According to r2SCAN, SnAuSb in F-43m (remark: doubtful) has a N(E) within ~0.4 eV of EF of 0.308 states/eV per atom.

At the HSE06 level, CoLaGe in P4/nmm (NM calculation) shows a N(E) within ~0.4 eV of EF of 0.867 states/eV per atom.

According to N12, PtTiMo2Se8 in P2/m (at 2 GPa) has a N(E) within ~0.4 eV of EF of 0.657 states/eV per atom.

According to optPBE-vdW, TiHf2Zr3Ge2P in Amm2 (Amm2-ordered, unlike-pair fraction 33%) has a N(E) within ~0.4 eV of EF of 0.476 states/eV per atom.

At the HSE06 level, Y2ScZn6Al6 in Fmmm (+2.4% uniaxial strain along [001]) shows a N(E) within ~0.4 eV of EF of 0.238 states/eV per atom, an E(ε) − E(0) of 4.579 meV/atom and a longitudinal stress in uniaxial tension (+) or compression (−) of 2.959 GPa.

According to HSE06, CuCo2Al3 in I4/mmm (+2.25% shear strain between [100] and [001]) has a N(E) within ~0.4 eV of EF of 0.307 states/eV per atom, an E(ε) − E(0) of 2.532 meV/atom and a stress in shear of 3.067 GPa.

At the LAK level, PtSbS in P213 (at 6 GPa) shows a N(E) within ~0.4 eV of EF of 0.394 states/eV per atom.

At the rev-vdW-DF2 level, Pd2SbTe3 in P-3m1 shows a N(E) within ~0.4 eV of EF of 0.504 states/eV per atom.

At the SOGGA level, Cr4Al11 in P-1 (at 12 GPa) (remark: doubtful: the cells may differ in a second way, such as a distortion that only some of them made, so their differences needn't come from the stated change) shows a N(E) within ~0.4 eV of EF of 0.507 states/eV per atom and a largest local magnetic moment (spin contribution) of 0.000 μB.

According to PBEsol, MoCuO4-III (biaxial ε∥ = -2%, (001) plane) has a N(E) within ~0.4 eV of EF of 0.328 states/eV per atom and a largest local magnetic moment (spin contribution) of 0.000 μB.

At the r2SCAN level, AlAuSc in P-62c (biaxial ε∥ = +1.6%, (10-10) plane) shows a N(E) within ~0.4 eV of EF of 0.451 states/eV per atom and an average in-plane stress (tensile positive) of 2.862 GPa.

At the HSE06 level, V6PdPtSi4 in Pm shows a N(E) within ~0.4 eV of EF of 0.410 states/eV per atom.

According to PBEsol, Ge5Te7 in C2/m (constrained to the Ge5Se7 lattice) (remark: doubtful) has a N(E) within ~0.4 eV of EF of 0.465 states/eV per atom.

At the r2SCAN+rVV10 level, PtCr2WC in P4/mmm shows a N(E) within ~0.4 eV of EF of 0.671 states/eV per atom and a largest local magnetic moment (spin contribution) of 1.833 μB.

According to HISS, Mo5Ge3 in I4/mcm (+0.75% [100]/[001] shear strain) has a N(E) within ~0.4 eV of EF of 0.470 states/eV per atom.

At the r2SCAN level, Sn3AuPd12 in P4/mmm (+2% uniaxial deformation along [001]) shows a N(E) within ~0.4 eV of EF of 0.697 states/eV per atom, an E(ε) − E(0) of 1.620 meV/atom and a longitudinal stress in uniaxial tension (+) or compression (−) of 1.673 GPa.

At the PBEsol level, VNi6Ge6 in P6/mmm (on the lattice of HfNi6Ge6) shows a N(E) within ~0.4 eV of EF of 0.595 states/eV per atom, a spin polarization P close to the Fermi level of -7.49 %, an arithmetic mean of the Voigt and Reuss shear moduli of 69.82 GPa, an E_Hill of 180.8 GPa, an elastic stiffness c11 of 217.4 GPa and an elastic stiffness c12 of 98.94 GPa.

According to PBEsol, Ni3GeSi2 in Pmm2 (+6.75% [001]/[100] shear strain) has a N(E) within ~0.4 eV of EF of 0.304 states/eV per atom, an E(ε) − E(0) of 18.92 meV/atom and a stress in shear of 7.441 GPa.

At the HSE06 level, Al3Fe2Si in Fd-3m shows a N(E) within ~0.4 eV of EF of 0.301 states/eV per atom.

According to r2SCAN, Ni2WSi3 in Pmc21 (biaxial ε∥ = +0.75%, (100) plane) has a N(E) within ~0.4 eV of EF of 0.246 states/eV per atom, an E(ε) − E(0) of 1.241 meV/atom and an average in-plane stress (tensile positive) of 2.026 GPa.

According to TM, Co5Si6 in Immm has a N(E) within ~0.4 eV of EF of 0.369 states/eV per atom, a spin polarization P close to the Fermi level of -21.17 % and a largest local magnetic moment (spin contribution) of 0.845 μB.

According to r2SCAN, ZnCu6O8 in Fm-3m has a N(E) within ~0.4 eV of EF of 0.458 states/eV per atom.

According to HLE17, Zr2TiHfTe8 in C2 has a N(E) within ~0.4 eV of EF of 0.403 states/eV per atom.

At the LDA level, Sc3Y3AsSe5 in Cm (constrained to the Y3Sc3AsS5 lattice) shows a N(E) within ~0.4 eV of EF of 0.441 states/eV per atom.

According to vdW-DF, Ag3Ge in Pmmn has a N(E) within ~0.4 eV of EF of 0.268 states/eV per atom.

At the r2SCAN level, RuIrMnTi in P4/nmm shows a N(E) within ~0.4 eV of EF of 0.586 states/eV per atom, a spin polarization P close to the Fermi level of 70.21 %, a largest local magnetic moment (spin contribution) of 3.900 μB and an energy per atom referenced to the F-43m atomic arrangement of 0.913 meV/atom.

According to PBEsol, Sn9Si7 in P3m1 (+1.5% biaxial strain in the (0001) plane, other dimensions held) has a N(E) within ~0.4 eV of EF of 0.176 states/eV per atom, an E(ε) − E(0) of 4.835 meV/atom and an average in-plane stress (tensile positive) of 1.749 GPa.

At the r2SCAN level, Sn8Au2NiCo in Pmmm shows a N(E) within ~0.4 eV of EF of 0.442 states/eV per atom and an energy per atom referenced to the I4/mmm atomic arrangement of -1.183 meV/atom.

At the PBEsol level, Hf3CdC2 in P63/mmc shows a N(E) within ~0.4 eV of EF of 0.393 states/eV per atom.

At the HSE06 level, GaPdCa in P21/c ((100) plane strained biaxially by +3%, remaining dimensions unchanged) shows a N(E) within ~0.4 eV of EF of 0.316 states/eV per atom.

At the HSE06 level, Ir4La2Si4ON in P4/mmm shows a N(E) within ~0.4 eV of EF of 0.248 states/eV per atom.

According to HSE06, ZrP12 in Fm-3m has a N(E) within ~0.4 eV of EF of 0.649 states/eV per atom.